Calculations on LaH2F (P4/mmm, no. 123) with optB88-vdW yield an average electron effective mass of 0.91 m0.
Calculations on InGa5P3As3 (Cm, no. 8) (-0.75% isotropic strain within the (001) plane) with DFT (r2SCAN) yield an average electron effective mass of 0.12 m0.
Calculations on Ga4AlNAs4 (I-4m2, no. 119) with PBE+D3(BJ) (remark: doubtful: the gap is so narrow that the bands may be inverted) yield an average electron effective mass of 0.03 m0.
Calculations on K4AgAuBi2 (C2/m) (-1% biaxial strain in the (100) plane) with DFT (r2SCAN) (remark: doubtful) yield an average electron effective mass of 0.28 m0.
With PBE+D3(BJ), we obtain for InSb3S6 (R3m) an average electron effective mass of 0.23 m0.
With r2SCAN+D3(BJ), we obtain for ordered Ga0.25Al0.75P0.75As0.25 (R3m, no. 160) (+1.2% strain applied along the [0001] axis) an average electron effective mass of 0.34 m0.
Measurements on unstrained SiC (zincblende, F-43m) find an electron mass of 0.31 m_e. With PBE+D4, we obtain for zincblende silicon carbide ([001]–[110] shear strain: +1.2%) (remark: doubtful) an average electron effective mass of 0.29 m0.
Calculations on ordered Sc0.8In0.2N (R-3m, no. 166) (+3% biaxial (0001) strain at constant perpendicular cell length) with DFT-PBEsol yield an average electron effective mass of 0.39 m0.
With PBE+rVV10L, we obtain for h-boron nitride (-4.5% isotropic strain within the (0001) plane) an average electron effective mass of 0.60 m0.
With DFT (LDA), we obtain for tellurium dichloride (P42/mnm, no. 136) an average electron effective mass of 0.57 m0.
With rSCAN, we obtain for ordered Ba0.5Sr0.5ZrO3 (Fm-3m, no. 225) (in the unit cell of BaSrTi2O6) an average electron effective mass of 0.45 m0.
With DFT-PBEsol, we obtain for ordered Y3Sc0.5Ga0.5N4 (P2/m, no. 10) (remark: doubtful: the gap is so narrow that the bands may be inverted) an average electron effective mass of 0.17 m0.
With DFT (r2SCAN), we obtain for an ultrathin sheet of In5GaSe6 an average electron effective mass of 0.19 m0.
With DFT-PBE, we obtain for ordered Zr0.5Ti0.5O2 (P21212, no. 18) (remark: doubtful) an average electron effective mass of 3.42 m0.
With DFT (r2SCAN), we obtain for thallium lead iodide (Cmcm, no. 63) an average electron effective mass of 0.37 m0.
With DFT-PBEsol, we obtain for Sc4N3F3 (C2, no. 5) ([100] axis strained by +2%, remaining dimensions unchanged) an average electron effective mass of 1.85 m0.
With DFT-PBEsol, we obtain for SnMgO2 (P21/m, no. 11) (-1.5% isotropic strain within the (001) plane) an average electron effective mass of 0.60 m0.
Calculations on ordered KSnP0.5Sb0.5 (P3m1, no. 156) with DFT-PBEsol (remark: doubtful: the gap is so narrow that the bands may be inverted) yield an average electron effective mass of 0.52 m0.
With DFT-PBEsol, we obtain for Sc2AlGaP4 (P3m1) an average electron effective mass of 1.57 m0.
With DFT (LDA), we obtain for ordered Ga0.5Al0.5N (P3m1, no. 156) an average electron effective mass of 0.27 m0.
With r2SCAN+D3(BJ), we obtain for Cs2TlBiBr6 (Fm-3m) an average electron effective mass of 0.27 m0.
With DFT-PBEsol, we obtain for CsTlBrF2 (Imm2, no. 44) (remark: doubtful) an average electron effective mass of 0.65 m0.
Calculations on BaAlSiH (P3m1, no. 156) with revPBE yield an average electron effective mass of 0.29 m0.
Calculations on Cs4CdPb3Br12 (Im-3m) (+2.4% biaxial strain in the (001) plane) with DFT (r2SCAN) yield an average electron effective mass of 0.31 m0.